Simulation summary

| Crystal | Case | Functional | Remark | Result |
|---|---|---|---|---|
| Pt2Si (101)/Ta3N5 (023) | - | r2SCAN+rVV10 | this method failed a lab check: work of separation | ideal work of separation 1.31 J/m2 |
| Sn (100) deposited on Nb2O5 (111) | - | r2SCAN+rVV10 with HSE06 band edges | - | n-type barrier height 0.62 eV |
| Nb(110) on Si2N2O(010) (sinoite structure) | - | r2SCAN+rVV10 | this method failed its lab check | ideal work of separation 2.81 J/m2; Wad (capped at 2γ_metal) 2.81 J/m2; wetting angle θ 82 degrees |
| LaBi (100)/KLaTe2 (10-14) | - | r2SCAN+rVV10 | - | minimum interfacial distance 3.26 angstrom; dipole potential step across the interface 0.38 eV |
| Au (111)/Li3As (0001) | - | r2SCAN+rVV10 | this method failed a lab check: work of separation | ideal work of separation 1.11 J/m2 |
| bilayer Nb2CuS4 | - | r2SCAN+rVV10 | this method failed a lab check: work of separation | W_sep 0.394 J/m2 |
| NaInSe2 (01-12)/Sb2TeSe2 (0001) | - | r2SCAN+rVV10 | - | ideal work of separation 0.21 J/m2; minimum interfacial distance 3.55 angstrom |
| CuAlSe2 (101)/TiS3 (001) junction | - | r2SCAN+rVV10 with HSE06 band edges | - | VBO (CuAlSe2 − TiS3) 0.13 eV; CBO (CuAlSe2 − TiS3) 1.35 eV |
| CdGeAs2 (101)/MgSiAs2 (101) junction, fit 2 | - | r2SCAN+rVV10 with dielectric-dependent hybrid r2SCAN band edges | not checked against measurements | VBO (CdGeAs2 − MgSiAs2) 0.68 eV; CBO (CdGeAs2 − MgSiAs2) -0.84 eV |
| Hf in place of Si at the interface of SiO2 on 4H-SiC(0001) | 1.74×10¹⁴ per cm² | r2SCAN | a nearly equal site gives another shift; an idealized interface; this method failed its lab check | E_interface − E_bulk(4H-SiC) of the dopant -3.20 eV |
| HfSi on Si (111), with interfacial Zn | - | r2SCAN | - | energy per unit interface area 1.04 J/m2 |
| YSb (100)/PrOI (001) | - | r2SCAN+rVV10 | this method failed a lab check: work of separation | ideal work of separation 0.22 J/m2 |